{"formula": "single Ge atom adsorbed on Al(100)", "xc": "r2SCAN+rVV10", "closest Al separation at the energetically most favourable adsorption site [Å]": 2.63, "had at the global-minimum site (zero at the clean surface's outermost atom) [Å]": 1.70, "absolute value of the Hirshfeld-projected spin moment on the adatom, most stable site [μ_B]": 0.00}